PET-OMat-S (machine-learned potential) gives In2AlAs2Sb (Imm2, No. 44) a lowest optical phonon at the zone centre (negative if imaginary) of 47.30 cm⁻¹, a mean lattice thermal conductivity at 300 K of 12.26 W/(m K) and a mean lattice thermal conductivity at 300 K with a single isotope of each element of 12.30 W/(m K).
r2SCAN+rVV10 predicts that InCl (Cmcm, No. 63) has a lattice constant a of 4.186 Å, a lattice constant b of 12.12 Å, a lattice constant c of 4.440 Å, a density of 4.432 g/cm³ and a mean distance to the nearest neighbour of 2.817 Å. In the lab, it shows a density of 4.18 g/cm³ (red, 298 K).
HISS gives SrMgOTe (P63mc, No. 186) a lowest optical phonon at the zone centre (negative if imaginary) of 51.36 cm⁻¹.
DFT-LDA gives MgCu2SnTe4 (I-42m, No. 121) a volume of 29.2 Å³/atom.
r2SCAN meta-GGA gives BaSrCuO2Se (I4/mmm, No. 139) a density of 5.811 g/cm³, a mean distance to the nearest neighbour of 2.432 Å, a lattice constant a of 5.615 Å, a lattice constant c of 14.48 Å, a mean distance from Ba to its 4 nearest neighbours of 2.712 Å and a mean distance from Sr to its 4 nearest neighbours of 2.604 Å.
HISS gives TaRu3Al2 (P4/mmm) a volume of 13.9 Å³/atom.
PET-OMat-S (machine-learned potential) gives InAlP2 (I-42d) a lowest optical phonon at the zone centre (negative if imaginary) of 80.54 cm⁻¹.
SCAN gives wurtzite SiC (+3% shear strain between [1-100] and [0001]) a calculated band gap of 2.57 eV. In the lab, unstrained SiC (2H, P63mc) shows a band gap of 3.2 eV.
SCAN predicts that MgHgS2 (I-42d) has a volume of 23.9 Å³/atom.
r2SCAN+D3(BJ) gives KRbRuO2Cl4 (I-4m2, No. 119) a lowest optical phonon at the zone centre (negative if imaginary) of -131.8 cm⁻¹, a mean electronic relative permittivity of 3.061 and a long-wavelength refractive index (mean over directions) of 1.749.
PET-OMAD-S (machine-learned potential) predicts that Rh2PtCu3 (Pm, No. 6) has a volume of 12.8 Å³/atom.
optPBE-vdW predicts that PdAlSb (F-43m, No. 216) has a density of states within about 0.2 eV of the Fermi level of 0.302 states/eV per atom and a mean Fermi velocity of 8.535 10⁵ m/s.